compound  space group  system  theory  remark  result
MgCdZn3Se5  Imm2  -  AM05  -  hole mass (harmonic mean over directions) 0.312 m_e
Pb2Mn  I4/mcm  -  HSE  not the ground state  calculated band gap 0.0 eV
ordered Cd0.25Zn0.75S0.75Te0.25  Cm  -1.5% uniaxial deformation along [100]  Stillinger-Weber (force field)  -  energy relative to the unstrained cell 1.634 meV/atom; uniaxial stress, positive in tension -1.495 GPa
SnCa3F2  Cmcm  under biaxial strain of -0.8% in the (001) plane  PET-MAD-S 1.6 (machine-learned potential)  -  energy relative to the unstrained cell 0.688 meV/atom; mean in-plane stress, positive in tension -0.627 GPa
PbSn2Si  C2/m  -  MACE-MPA-0 (machine-learned potential)  -  volume 33 Å³/atom
Bi2CdK4  R-3m  -  PET-OMAD-S (machine-learned potential)  -  shear modulus (Hill average) 5.17 GPa; Young's modulus (Hill average) 13.39 GPa; elastic constant C11 19.87 GPa; elastic constant C12 5.98 GPa; elastic constant C13 5.54 GPa; elastic constant C33 23.78 GPa
Ta2WRu  Fm-3m  -  rMS-RPBEl  doubtful: the average over energy may be far from the value at the Fermi level itself, and can even change the other way  density of states within about 0.2 eV of the Fermi level 0.333 states/eV per atom
NiV4  C2/m  under biaxial strain of +1.5% in the (001) plane  MEAM (force field)  -  volume 13 Å³/atom
ScIn2AlN4  R-3m  -  PET-OMat-S (machine-learned potential)  -  elastic constant C44 90.54 GPa; Poisson's ratio (Hill average) 0.260; longitudinal speed of sound in a polycrystal 6.983 km/s; transverse speed of sound in a polycrystal 3.979 km/s; elastic Debye temperature 583.1 K
SnAlTe3  P-31m  -  optB86b-vdW  -  hole mass (harmonic mean over directions) 0.476 m_e
ordered Sc0.25Al0.75N  P3m1  -3% biaxial (0001) strain at constant perpendicular cell length  HSE  -  calculated band gap 4.1 eV
AuZrGe  P-6m2  -  rev-vdW-DF2  -  volume 18 Å³/atom
MoTa2  Cmcm  -  vdW-DF3-opt2  -  density of states within about 0.2 eV of the Fermi level 0.822 states/eV per atom
Rb4I3BrF4  Amm2  +1% uniaxial deformation along [001]  r²SCAN  -  lattice constant a 5.832 Å; lattice constant b 5.831 Å; lattice constant c 20.98 Å; density 4.089 g/cm³; mean distance to the nearest neighbour 2.650 Å; shortest distance from F to its first shell of neighbours 2.473 Å
AlNi2Nb  P6_3/mmc  -  SevenNet-0 (machine-learned potential)  -  bulk modulus 183 GPa
RbClF2  R-3m  -  r²SCAN  doubtful  hole mass (harmonic mean over directions) 3.910 m_e
NbSeS  Pm  -  DFT-LDA  -  density of states within about 0.4 eV of the Fermi level 0.713 states/eV per atom
ScYN2  P-3m1  -  GGA-PBEsol  -  elastic constant C44 141.9 GPa; Poisson's ratio (Hill average) 0.203; longitudinal speed of sound in a polycrystal 8.404 km/s; transverse speed of sound in a polycrystal 5.129 km/s; elastic Debye temperature 722.4 K
Zn3Cd3S5Te  P3m1  -  GGA-PBEsol  -  shear modulus (Hill average) 19.12 GPa; Young's modulus (Hill average) 51.97 GPa; elastic constant C11 87.15 GPa; elastic constant C12 47.52 GPa; elastic constant C13 42.21 GPa; elastic constant C33 118.2 GPa
Cs3TlF4  R3m  +1% biaxial strain in the (0001) plane  GW (G₀W₀@r2SCAN)  -  calculated band gap 6.7 eV
RuYPO  P4/nmm  -  SevenNet-l3i5 (machine-learned potential)  -  bulk modulus 123 GPa
IrRuY  Imma  under biaxial strain of -1.5% in the (001) plane  r²SCAN  -  longest distance from Ir to its first shell of neighbours 2.679 Å; strain normal to the (001) plane 2.048 %
ordered ZnSe0.5Te0.5  I-42d  -  BEEF-vdW  -  hole mass (harmonic mean over directions) 0.207 m_e
Ir2Sc3Hf  Fmm2  lattice parameters set to HfSc3Co2 values  HSE  -  density of states within about 0.2 eV of the Fermi level 0.626 states/eV per atom
PbSnTe2  R3m  -1.2% uniaxial strain along [1-100]  r2SCAN+rVV10  -  volume 34 Å³/atom
AlYN2  P3m1  under biaxial strain of -1% in the (10-10) plane  GGA-PBEsol  -  lowest optical phonon at the zone centre (negative if imaginary) 171.0 cm⁻¹; mean lattice thermal conductivity at 300 K 22.50 W/(m K); lattice thermal conductivity across the c axis at 300 K 24.17 W/(m K); lattice thermal conductivity along the c axis at 300 K 19.14 W/(m K); mean lattice thermal conductivity at 300 K with a single isotope of each element 22.50 W/(m K)
Ti2V3S4Se6  P3m1  on the lattice of Ti2Sn3S4Se6  rVV10  without LO-TO splitting  highest zone-center phonon 281 cm-1
Na2RbBN2  I4/mmm  -  PET-OMAD-S (machine-learned potential)  -  bulk modulus 42 GPa
Ag2CuTa4  Cmmm  -  r2SCAN+rVV10  -  density of states within about 0.2 eV of the Fermi level 0.731 states/eV per atom
ordered KMg0.5Cd0.5Sb  P-4m2  -  PET-OMAD-S (machine-learned potential)  -  formation energy -0.5 eV/atom
AlEuSr2  P4mm  -  GGA-PBEsol  -  lowest optical phonon at the zone centre (negative if imaginary) 60.44 cm⁻¹
Sb2SiO5  Cmc2_1  -  r²SCAN  doubtful: it relaxed to a cell whose proportions differ from the given one's by over 8%  volume 14 Å³/atom